First-principles data

## Ca$_{3}$GeS$_{4}$ in #25
r2SCAN results
C$_{44}$: 26.4 GPa
C$_{55}$: 51.5 GPa
C$_{66}$: 29.7 GPa

## thallium neptunium titanium sulfide Tl$_{3}$Np$_{3}$TiS$_{8}$ in #166
HSE06 results
calculated direct band gap: 0.22 eV

## BaSnAs in P4/nmm
r²SCAN+rVV10 results
electronic density of states at the Fermi level N(E$_{F}$): 0.37 per eV per atom

## magnesium gallium sulfide MgGa$_{2}$S$_{4}$ in #111
r2SCAN results
EFG V$_{zz}$ (Mg): -0.96 ×10²¹ V/m²
η$_{Q}$(Mg): 0.00
Mg quadrupolar coupling magnitude: 4.60 MHz
highest Mg NQR frequency: 1.38 MHz
EFG V$_{zz}$ (Ga): 0.45 ×10²¹ V/m²
η$_{Q}$(Ga): 0.97

## Nb$_{2}$V$_{2}$GeSi in #99
r2SCAN results
heat of formation: -0.60 eV atom⁻¹

## Sc-Pd-Al compound Sc$_{3}$PdAl$_{2}$ in #123
r2SCAN results
average net Bader charge per Sc atom: 1.41 e
average net Bader charge per Pd atom: -1.77 e
average net Bader charge per Al atom: -1.23 e

## lanthanum bismuth oxide La$_{3}$BiO$_{7}$ in #63
r2SCAN results
dE_g/dP: 23.7 meV/GPa
calculated volume deformation potential of the band gap a$_{V}$: -3.20 eV
calculated direct band gap deformation potential ∂E$_{g}$,dir/∂ln V: -3.44 eV
bulk modulus −V(∂P/∂V): 135 GPa

## Mg3Cu2Ga9 in Immm
r2SCAN results
mean Bader atomic volume of magnesium: 6.8 Å3
mean Bader atomic volume of copper: 15.7 Å3
mean Bader atomic volume of gallium: 20.4 Å3

## Li2PtIn in F-43m
r2SCAN results
volume-normalised absorption cross-section of a small spherical particle in water over 400–700 nm: 37 μm²/μm³
volume-normalised absorption cross-section of a small spherical particle in water over 700–1350 nm: 2.0 μm²/μm³

## Sc5Ga3 in P63/mcm
r2SCAN results
EFG V$_{zz}$ (Ga): 8.67 ×10²¹ V/m²
η$_{Q}$(Ga): 0.29
Ga quadrupolar coupling magnitude: 35.9 MHz
highest Ga NQR frequency: 18.2 MHz

## niobium nickel sulfide Nb$_{2}$NiS$_{5}$ in #12
r2SCAN results
heat of formation: -1.02 eV atom⁻¹

## La-Cr-Al compound La$_{2}$CrAl$_{3}$ in #194
r2SCAN results
heat of formation: -0.39 eV atom⁻¹